First-principles data

Crystal & Space group & Case & Method & Result \\
\hline
Si & #227 & tensile axis [100], superimposed isotropic tension held at 2 GPa, remaining stresses relaxed, with the hydrostatically expanded crystal as the stress and strain reference & GGA-PBEsol & true tensile stress at 30% strain 23.0 GPa \\
aluminum nitride AlN & #186 & ordered substitutional alloy with Sc occupying 1/2 of the Al sites, WZ structure, P3m1 AlScN$_2$ cell, charge state q = 0, Sc substituted on whole (0001) planes, tension ∥ [0001], other σ$_{ij}$ = 0 & RPBE & true tensile stress at 1% strain 1.33 GPa; true tensile stress at 2.5% strain 3.62 GPa; true tensile stress at 5% strain 7.96 GPa; true tensile stress at 7.5% strain 12.6 GPa; true tensile stress at 10% strain 17.2 GPa; true tensile stress at 12.5% strain 21.1 GPa \\